{"formula": "cubic In2O3", "case": "Cr-for-In substitution (Cr_{In}), C2-symmetric In site, charge +1, 2 unpaired electrons, no free-carrier scattering, 1e20 defects/cm³", "xc": "r2SCAN + T-matrix and Boltzmann transport", "remark": "this method missed its lab check on dopants that give free carriers; the defect's scattering is probably a little low; leaves out scattering by the defect's spin or reorientation", "reduction of the lattice thermal conductivity at 300 K [%]": 6.6, "added thermal resistivity at 300 K [m K/kW]": 5.3}
{"formula": "zinc-blende AlP", "sg": "F-43m", "case": "Zn-for-Al substitution (Zn_{Al}), charge -1, defect conc. 1E20 cm-3, w/o free-carrier scattering", "xc": "r2SCAN + T-matrix and Boltzmann transport", "remark": "this method missed its lab check on dopants that give free carriers; the defect's scattering is probably a little low", "reduction of the lattice thermal conductivity at 300 K [%]": 47, "added thermal resistivity at 300 K [m K/kW]": 8.4}
{"formula": "MgO", "case": "B interstitial (B_{i}), charge +3, defect conc. 1E20 cm-3, w/o free-carrier scattering", "xc": "r2SCAN + T-matrix and Boltzmann transport", "remark": "this method missed its lab check on dopants that give free carriers; the defect's scattering is probably a little low", "reduction of the lattice thermal conductivity at 300 K [%]": 34, "added thermal resistivity at 300 K [m K/kW]": 9.5}
{"formula": "GaSb", "case": "Zn-for-Ga substitution (Zn_{Ga}), charge -1, defect conc. 1E20 cm-3, w/o free-carrier scattering", "xc": "r2SCAN + T-matrix and Boltzmann transport", "remark": "this method missed its lab check on dopants that give free carriers; the defect's scattering is probably a little low", "reduction of the lattice thermal conductivity at 300 K [%]": 8.8, "added thermal resistivity at 300 K [m K/kW]": 2.7}
{"formula": "AlN", "case": "Ge-for-Al substitution (Ge_{Al}), charge state -1, free-carrier scattering neglected, defect concentration 1 × 10²⁰ cm⁻³, directionally averaged", "xc": "PBEsol (partly with r2SCAN force constants) + T-matrix and Boltzmann transport", "remark": "the same calculation in r2SCAN missed its lab check on dopants that give free carriers; the defect's scattering is probably a little low", "reduction of the lattice thermal conductivity at 300 K [%]": 70, "added thermal resistivity at 300 K [m K/kW]": 7.3}
{"formula": "c-BN", "case": "O interstitial (O_{i}), charge -2, defect conc. 1E20 cm-3, w/o free-carrier scattering", "xc": "r2SCAN + T-matrix and Boltzmann transport", "remark": "this method missed its lab check on dopants that give free carriers; the defect's scattering is probably a little low", "reduction of the lattice thermal conductivity at 300 K [%]": 64, "added thermal resistivity at 300 K [m K/kW]": 2.1}
{"formula": "GaN", "case": "Cu interstitial (Cu_{i}), charge state +1, free-carrier scattering neglected, defect concentration 1 × 10²⁰ cm⁻³, directionally averaged", "xc": "PBEsol (partly with r2SCAN force constants) + T-matrix and Boltzmann transport", "remark": "the same calculation in r2SCAN missed its lab check on dopants that give free carriers; the defect's scattering is probably a little low", "reduction of the lattice thermal conductivity at 300 K [%]": 54, "added thermal resistivity at 300 K [m K/kW]": 5.2}
{"formula": "GaP", "case": "Zn interstitial (Zn_{i}), charge +2, defect conc. 1E20 cm-3, w/o free-carrier scattering", "xc": "r2SCAN + T-matrix and Boltzmann transport", "remark": "this method missed its lab check on dopants that give free carriers; the defect's scattering is probably a little low", "reduction of the lattice thermal conductivity at 300 K [%]": 63, "added thermal resistivity at 300 K [m K/kW]": 16}
{"formula": "InP", "case": "B-for-P substitution (B_{P}), charge -2, defect conc. 1E20 cm-3, w/o free-carrier scattering", "xc": "r2SCAN + T-matrix and Boltzmann transport", "remark": "this method missed its lab check on dopants that give free carriers; the defect's scattering is probably a little low", "reduction of the lattice thermal conductivity at 300 K [%]": 39, "added thermal resistivity at 300 K [m K/kW]": 10}
{"formula": "3C-CSi", "case": "In-for-C substitution (In_{C}), 1 × 10^20 defects per cm^3, each with charge +2 and 3 unpaired electrons, no phonon scattering by free carriers", "xc": "r2SCAN + T-matrix and Boltzmann transport", "remark": "this method missed its lab check on dopants that give free carriers; the defect's scattering is probably a little low; leaves out scattering by the defect's spin or reorientation; may not be converged in the phonon mesh", "reduction of the lattice thermal conductivity at 300 K [%]": 64, "added thermal resistivity at 300 K [m K/kW]": 3.5}
{"formula": "α-Ga2O3", "case": "P-for-O substitution (P_{O}), charge state -1, free-carrier scattering neglected, defect concentration 1 × 10²⁰ cm⁻³, directionally averaged", "xc": "r2SCAN + T-matrix and Boltzmann transport", "remark": "this method missed its lab check on dopants that give free carriers; the defect's scattering is probably a little low", "reduction of the lattice thermal conductivity at 300 K [%]": 22, "added thermal resistivity at 300 K [m K/kW]": 18}
{"formula": "wurtzite BeO", "case": "Li interstitial (Li_{i}), charge state +1, free-carrier scattering neglected, defect concentration 1 × 10²⁰ cm⁻³, directionally averaged", "xc": "HSE06 (partly with r2SCAN force constants) + T-matrix and Boltzmann transport", "remark": "the same calculation in r2SCAN missed its lab check on dopants that give free carriers; the defect's scattering is probably a little low", "reduction of the lattice thermal conductivity at 300 K [%]": 33, "added thermal resistivity at 300 K [m K/kW]": 1.3}
{"formula": "AsGa", "case": "Mg-for-Ga substitution (Mg_{Ga}), charge -1, defect conc. 1E20 cm-3, w/o free-carrier scattering", "xc": "r2SCAN + T-matrix and Boltzmann transport", "remark": "this method missed its lab check on dopants that give free carriers; the defect's scattering is probably a little low", "reduction of the lattice thermal conductivity at 300 K [%]": 26, "added thermal resistivity at 300 K [m K/kW]": 8.2}
{"formula": "baddeleyite (O2Zr)", "case": "Ga-for-Zr substitution (Ga_{Zr}), charge state -1, free-carrier scattering neglected, defect concentration 1 × 10²⁰ cm⁻³, directionally averaged", "xc": "r2SCAN + T-matrix and Boltzmann transport", "remark": "this method missed its lab check on dopants that give free carriers; the defect's scattering is probably a little low; the host's anharmonic force constants fit less well than usual", "reduction of the lattice thermal conductivity at 300 K [%]": 13, "added thermal resistivity at 300 K [m K/kW]": 14}
{"formula": "sapphire (Al2O3)", "case": "Ce-for-Al substitution (Ce_{Al}), charge state +1, free-carrier scattering neglected, defect concentration 1 × 10²⁰ cm⁻³, directionally averaged", "xc": "PBEsol (partly with r2SCAN force constants) + T-matrix and Boltzmann transport", "remark": "the same calculation in r2SCAN missed its lab check on dopants that give free carriers; the defect's scattering is probably a little low; may not be converged in the phonon mesh", "reduction of the lattice thermal conductivity at 300 K [%]": 34, "added thermal resistivity at 300 K [m K/kW]": 14}
{"formula": "baddeleyite-type HfO2", "case": "Ta-for-Hf substitution (Ta_{Hf}), charge state +1, free-carrier scattering neglected, defect concentration 1 × 10²⁰ cm⁻³, directionally averaged", "xc": "HSE06 (partly with r2SCAN force constants) + T-matrix and Boltzmann transport", "remark": "the same calculation in r2SCAN missed its lab check on dopants that give free carriers; the defect's scattering is probably a little low; the change in the bonds probably reaches beyond the atoms calculated; the host's anharmonic force constants fit less well than usual", "reduction of the lattice thermal conductivity at 300 K [%]": 2.0, "added thermal resistivity at 300 K [m K/kW]": 1.6}